{"formula": "tetragonal MnFe3PdNi3", "sg": "P4mm", "case": "+1% uniaxial strain along [110], other dimensions held", "xc": "DFT (PBE)", "mean nearest-neighbour (NN) spacing [angstrom]": 2.536, "shortest Pd–neighbor distance in the first coordination shell [angstrom]": 2.633, "maximum distance from Pd to its first-shell neighbors [angstrom]": 2.751}
{"formula": "monoclinic InGa2AlO6", "sg": "Cm", "case": "+1.5% biaxial strain in the (100) plane, other dimensions held", "xc": "DFT (PBE)", "mean nearest-neighbour (NN) spacing [angstrom]": 1.890, "shortest In–neighbor distance in the first coordination shell [angstrom]": 2.149, "maximum distance from In to its first-shell neighbors [angstrom]": 2.252}
{"formula": "trigonal Ti2SeTe3", "sg": "P3m1", "case": "on the lattice of Mo2SeTe3", "xc": "rev-vdW-DF2", "mean nearest-neighbour (NN) spacing [angstrom]": 2.681, "⟨d⟩ from the Ti site to its 6 NNs [angstrom]": 2.704}
{"formula": "rhombohedral Ti2CN", "sg": "R-3m", "case": "+2.25% biaxial strain in the (0001) plane, other dimensions held", "xc": "DFT-LDA", "mean nearest-neighbour (NN) spacing [angstrom]": 2.139, "shortest N–neighbor distance in the first coordination shell [angstrom]": 2.143, "maximum distance from N to its first-shell neighbors [angstrom]": 2.143}
{"formula": "MnZn3", "sg": "Pm-3m", "case": "on the lattice of MnNi3", "xc": "DFT (PBEsol)", "mean nearest-neighbour (NN) spacing [angstrom]": 2.478, "⟨d⟩ from the Zn site to its 12 NNs [angstrom]": 2.478}
{"formula": "BaSrZr2O6", "sg": "Amm2", "case": "+2.4% uniaxial strain along [001], other dimensions held", "xc": "DFT (PBEsol)", "mean nearest-neighbour (NN) spacing [angstrom]": 2.197, "shortest Zr–neighbor distance in the first coordination shell [angstrom]": 2.057, "maximum distance from Zr to its first-shell neighbors [angstrom]": 2.159}
{"formula": "MoPtS2Te2", "case": "sheet", "xc": "DFT (PBE)", "mean nearest-neighbour (NN) spacing [angstrom]": 2.509, "vertical height h between the lowest and highest atoms [angstrom]": 3.682, "cell parameter a [angstrom]": 3.485, "b [angstrom]": 6.020, "⟨d⟩ from the Mo site to its 6 NNs [angstrom]": 2.591}
{"formula": "Y6AlC2Pb", "sg": "P4/mmm", "case": "-3% biaxial strain in the (001) plane, other dimensions held", "xc": "DFT-LDA", "mean nearest-neighbour (NN) spacing [angstrom]": 2.538, "shortest Y–neighbor distance in the first coordination shell [angstrom]": 2.330, "maximum distance from Y to its first-shell neighbors [angstrom]": 2.414}
{"formula": "trigonal Ga5AlP6", "sg": "P3m1", "case": "+2.25% shear strain between [0001] and [1-100]", "xc": "DFT (PBEsol)", "mean nearest-neighbour (NN) spacing [angstrom]": 2.353, "shortest Al–neighbor distance in the first coordination shell [angstrom]": 2.355, "maximum distance from Al to its first-shell neighbors [angstrom]": 2.366}
{"formula": "trigonal Cd4TeSSe2", "sg": "P3m1", "case": "+3% biaxial strain in the (0001) plane, other dimensions held", "xc": "DFT (PBEsol)", "mean nearest-neighbour (NN) spacing [angstrom]": 2.656, "shortest Cd–neighbor distance in the first coordination shell [angstrom]": 2.554, "maximum distance from Cd to its first-shell neighbors [angstrom]": 2.853}
{"formula": "orthorhombic In5P2As3", "sg": "Imm2", "case": "+1.5% biaxial strain in the (010) plane, other dimensions held", "xc": "r2SCAN meta-GGA", "mean nearest-neighbour (NN) spacing [angstrom]": 2.613, "shortest In–neighbor distance in the first coordination shell [angstrom]": 2.583, "maximum distance from In to its first-shell neighbors [angstrom]": 2.666}
{"formula": "trigonal Sn3SiGe4", "sg": "P3m1", "case": "-1.5% biaxial strain in the (11-20) plane, other dimensions held", "xc": "DFT (PBE)", "mean nearest-neighbour (NN) spacing [angstrom]": 2.546, "shortest Ge–neighbor distance in the first coordination shell [angstrom]": 2.439, "maximum distance from Ge to its first-shell neighbors [angstrom]": 2.641}
{"formula": "CrTiHfN3", "sg": "I4mm", "case": "+2.25% shear strain between [110] and [001]", "xc": "DFT (PBEsol)", "mean nearest-neighbour (NN) spacing [angstrom]": 2.037, "shortest N–neighbor distance in the first coordination shell [angstrom]": 1.957, "maximum distance from N to its first-shell neighbors [angstrom]": 2.295}
{"formula": "GeSiO4", "sg": "I-4", "case": "+2.4% biaxial strain in the (110) plane, other dimensions held", "xc": "r2SCAN meta-GGA", "mean nearest-neighbour (NN) spacing [angstrom]": 1.643, "shortest Si–neighbor distance in the first coordination shell [angstrom]": 1.623, "maximum distance from Si to its first-shell neighbors [angstrom]": 1.624}
{"formula": "orthorhombic Ta3Mn3Sb2", "sg": "Pmm2", "case": "+2.4% biaxial strain in the (010) plane, other dimensions held", "xc": "DFT (PBE)", "mean nearest-neighbour (NN) spacing [angstrom]": 2.645, "shortest Sb–neighbor distance in the first coordination shell [angstrom]": 2.795, "maximum distance from Sb to its first-shell neighbors [angstrom]": 3.043}
{"formula": "rhombohedral Hg4SeTe3", "sg": "R3m", "case": "on the lattice of Cd4SeTe3", "xc": "DFT (PBEsol)", "mean nearest-neighbour (NN) spacing [angstrom]": 2.746, "⟨d⟩ from the Hg site to its 4 NNs [angstrom]": 2.770}